DFT results

compound; symmetry; functional; phonon-limited resistivity at 300 K [μΩ cm]; measured
Hf4Ni3CuSn4; P-43m; r²SCAN; 22.9; -
AlB2-type VB2; P6/mmm; GGA-PBEsol; 7.4; resistivity = 22.7 μΩ cm (293 K)
ScTiB4; P6/mmm; r²SCAN; 7.1; -
PtBe4Al; R-3m; r²SCAN; 11.3; -
Ti2InB2; P-6m2; r²SCAN; 14.1; -
LuSc3Ir4; Im-3m; r²SCAN; 3.4; -
PdAs2; Pnnm; r²SCAN; 17.6; -
RuRh3Be16Al4; P3m1; r²SCAN; 19.3; -